Simulation summary

When AgCu (P63/mmc) is calculated with BLYP, the lowest optical phonon at the zone centre (negative if imaginary) is 70.09 cm⁻¹.
We ran DFT-LDA on InGe2Te3 (P-3m1) and found that its theoretical band gap is 0.00 eV.
When δ′-niobium mononitride (P63/mmc) (+1.6% axial strain along [0001] at fixed cross-section) is calculated with DFT-LDA, the density of states within about 0.2 eV of the Fermi level is 0.203 states/eV per atom, the mean Fermi velocity is 4.531 10⁵ m/s, the energy relative to the unstrained cell is 5.073 meV/atom and the uniaxial stress, positive in tension is 10.52 GPa.
We ran r2SCAN meta-GGA on Be2Ta (P6/mmm) and found that its density is 9.694 g/cm³, its mean distance to the nearest neighbour is 2.256 Å, its lattice constant a is 3.632 Å, its lattice constant c is 2.984 Å and its mean distance from the Ta site to its 12 nearest neighbours is 2.573 Å. Measurements on Be2Ta (Fd-3m) find a density of 9.577 g/cm³ (X-ray density).
When orthorhombic NiCuBa2Ge6 (Amm2) (P = 2 GPa) is calculated with GGA-PBEsol (remark: without LO-TO splitting), the highest zone-center phonon is 228 cm-1.
We ran SOGGA on monoclinic MnCa2N2 (C2/m) (remark: not the ground state) and found that its density of states within about 0.4 eV of the Fermi level is 0.509 states/eV per atom, its spin polarisation near the Fermi level is 33.28 % and its largest spin moment on one atom is 0.845 μB.
When trigonal WTaS3Te (P3m1) is calculated with rVV10, the elastic constant C33 is 63.30 GPa, the elastic constant C44 is 10.09 GPa and the Poisson's ratio (Hill average) is 0.268.
We ran HISS on orthorhombic Au4Pd6LaBa (Immm) and found that its density of states within about 0.4 eV of the Fermi level is 0.212 states/eV per atom.
When tetragonal NaClF (I4/mmm) is calculated with DFT-LDA, the theoretical smallest direct gap is 1.804 eV.
We ran rigid-ion Morse (force field) on TiGeO4 (I-4m2) and found that its volume is 10.8 Å³/atom.
We ran LDA (VWN) on trigonal PtHfSSe3 (P3m1) (biaxially strained by +1.5% in the (0001) plane) and found that its theoretical smallest direct gap is 0.904 eV.
When monoclinic ordered Sn0.5Ge0.5P0.25As0.75 (C2) is calculated with GGA-PBEsol, the density is 5.673 g/cm³, the mean distance to the nearest neighbour is 2.478 Å, the lattice constant a is 10.35 Å, the lattice constant b is 6.885 Å, the lattice constant c is 6.798 Å and the β of the conventional cell is 129.5 °.
We ran r2SCAN meta-GGA on Al2SiGeP2 (Cm) and found that its highest zone-centre vibration of the computed cell is 446.5 cm⁻¹ and its energy of mixing from AlSiP and AlGeP in the R3m structure is 17.81 meV/atom.
When orthorhombic Al3AuPd5Zr3 (Imm2) is calculated with r2SCAN meta-GGA (remark: doubtful: the cell and its end members may not have kept one structure), the energy of mixing from ZrAu2Al and ZrPd2Al in the Fm-3m structure is -1.023 meV/atom.
When monoclinic BiMgSbF8 (Cm) is calculated with rVV10 (remark: doubtful: the cell and its end members may not have kept one structure), the energy of mixing from MgSb2F8 and MgBi2F8 in the C2/m structure is 4.428 meV/atom.
We ran GGA-PBEsol on tetragonal SnPt2Rh (P4/mmm) and found that its theoretical band gap is 0.00 eV.
When orthorhombic AlNi2Pt2Co4Si3 (Fmm2) is calculated with r2SCAN meta-GGA, the transverse speed of sound in a polycrystal is 2.690 km/s and the elastic Debye temperature is 382.1 K.
We ran SOGGA on tetragonal Ni2IrNb3 (P4/mmm) and found that its volume is 14.3 Å³/atom.
When rhombohedral AlInMgO4 (R3m) (+1% uniaxial deformation along [0001]) is calculated with r2SCAN50, the theoretical band gap is 7.68 eV.
We ran SCAN on hexagonal IrNaTe2 (P63/mmc) (remark: doubtful) and found that its hole mass (harmonic mean over directions) is 0.546 m_e.
When tetragonal SnCd2Ti (P4/mmm) is calculated with GGA-PBEsol (remark: without LO-TO splitting), the highest zone-center phonon is 208 cm-1.
We ran HSE06 hybrid DFT on hexagonal BiTiS2 (P-6m2) and found that its volume is 21.7 Å³/atom.
When orthorhombic RhHfSi2 (Pmn21) (cell parameters taken from HfNiSi2) is calculated with AM05, the theoretical band gap is 0.00 eV.
When CuNbVO6 (P1) is calculated with GGA-PBEsol, the magnetic moment is 0.11 μB/atom.
We ran SevenNet-0 (machine-learned potential) on tetragonal Ag2CuSc (P4mm) and found that its formation energy is -0.16 eV/atom.
When monoclinic YLa3B4S12 (Pm) is calculated with r2SCAN meta-GGA, the theoretical band gap is 1.99 eV.
We ran GGA-PBEsol on tetragonal In5IrLa (P4/mmm) and found that its resistivity from phonons at 300 K (in the basal plane) is 12.62 μΩ cm, its resistivity from phonons at 300 K (along c) is 18.75 μΩ cm, its electron-phonon coupling constant λ is 0.268 and its electrons' mean free path at 300 K is 12.79 nm.
When rhombohedral RhCaF6 (R-3) is calculated with vdW-DF-cx (remark: doubtful: it includes the strain energy of another functional's geometry), the formation energy is -2.57 eV/atom.
When cubic CuPdTiY (F-43m) is calculated with GGA-PBEsol (remark: doubtful: the cell is unstable against strain in DFT), the elastic constant C11 is 129.4 GPa, the elastic constant C12 is 99.62 GPa and the elastic constant C44 is -23.51 GPa.
When orthorhombic Al2La3 (Immm) is calculated with GGA-PBEsol, the lowest optical phonon at the zone centre (negative if imaginary) is -39.47 cm⁻¹.
When ScCdNi4 (F-43m) (+2% uniaxial strain along [001], other dimensions held) is calculated with r2SCAN meta-GGA, the theoretical band gap is 0.00 eV.
We ran TASK on monoclinic MgSrBaB2S6 (Cm) (biaxially strained by -2% in the (100) plane) and found that its theoretical smallest direct gap is 2.776 eV.